DFT results

crystal & symmetry & method & static dielectric constant \\
\hline
MgSe & R3m & DFT-r2SCAN & 6.7 \\
LuSc$_3$N$_2$O$_3$ & Cm & DFT-r2SCAN & 21.2 \\